Simulation summary

Bi2Rb3I6Cl3 in P-3m1, #164, (0001) surface plane | r²SCAN+rVV10 | ionization potential (IP) 6.3 eV
perovskite SnCaO3, neutral O vacancy | r²SCAN with the RPA's correction | O vacancy formation energy with RPA correction 5.15 eV
ordered CdSn0.5Ge0.5P2 in I-4, #82 | an optimally tuned hybrid (PBE-based, with a spin-orbit correction) | computed Eg,dir − Eg,fund (OT hybrid functional) 0.00 eV
ZnBaSb2 in P4/nmm, #129 | r²SCAN+rVV10 | crystallographic density Dx 6.23 g/cm3 | cohesive energy 3.13 eV per atom | Fermi-level density of states 0.102 per eV per atom [experiment: ZnBaSb2 (SrZnBi2 type, I4/mmm): density 6.12 g/cm³ (single crystal, X-ray density, X-ray diffraction)]
Ti3GaN2 in P63/mmc, #194, (10-10) surface plane | r²SCAN (remark: on (10−10), with the saddle 0.46 eV below the gas) | DFT-r2SCAN reaction barrier for H2O dissociation starting from the free molecule and clean surface 0.00 eV
Y3InO6 in R-3 | HSE | total magnetic moment per atom 0.0 μB/atom
AlLiTe2 in I-42d, #122 | the study of doping limits (r²SCAN+rVV10, against HSE06's band edges) | n-type dopability limit below the conduction-band minimum (CBM) 0.87 eV | p-type doping limit above the VBM 0.29 eV | max(n-type doping limit below CBM, p-type doping limit above VBM) 0.87 eV
Y2BaF8 in C2/m, #12 | HSE | computed direct gap Eg^dir 9.62 eV
Mg3CdS4 in I-42m | r²SCAN+rVV10 | elastic shear modulus 19 GPa | Young's modulus E 53 GPa
CdRb2SiSe4 in I-42m, #121, (1 1 0) surface plane | r²SCAN | ionization potential (IP) 3.5 eV
Ba3In2O5F2 in I4/mmm | r²SCAN | energy separation between the highest and second-highest valence bands at the VBM k-point 0.00 eV | minimum energy spacing between the highest and second-highest valence bands near the band edge 0.00 eV | abs(Ev↑ − Ev↓) 0.00 eV
Bi3Nd in I4/mmm, #139 | r²SCAN+rVV10 | crystallographic density Dx 10.54 g/cm3 | energy above the convex hull of competing phases 86 meV per atom | Fermi-level density of states 0.57 per eV per atom